Calculated properties

## minrecordite CaZnC2O6
GGA-PBEsol results
remark: without LO-TO splitting
highest phonon wavenumber at q = 0 (without LO–TO splitting): 1413 cm⁻¹

## HfZrI4Cl4 [No. 3]
DFT-LDA results
remark: without LO-TO splitting
highest phonon wavenumber at q = 0 (without LO–TO splitting): 374 cm⁻¹

## SnGe5N8 [No. 82]
GGA-PBEsol results
remark: without LO-TO splitting
highest phonon wavenumber at q = 0 (without LO–TO splitting): 838 cm⁻¹

## Ce3ZrO8 [No. 12]
GGA-PBEsol results
remark: without LO-TO splitting
highest phonon wavenumber at q = 0 (without LO–TO splitting): 576 cm⁻¹